DFT results

With GGA-PBEsol, we obtain for NaSr2AcTe2Se2 (P2/m) (remark: doubtful) a mean electronic relative permittivity of 6.126 and a long-wavelength refractive index (mean over directions) of 2.475.

With AK13, we obtain for monoclinic ordered BeZnSe1.5S0.5 (Cm) a mean electronic relative permittivity of 5.308 and a long-wavelength refractive index (mean over directions) of 2.304.